Calculated properties

| formula | symmetry | case | method | density of states within about 0.2 eV of the Fermi energy [states/eV per atom] | E_strain [meV atom⁻¹] | mean in-plane normal stress in the tension-positive convention [GPa] |
|---|---|---|---|---|---|---|
| Ti2AlC MAX phase | P63/mmc | +4.5% biaxial strain in the (10-10) plane | HSE03 | 0.272 | 55.52 | 13.13 |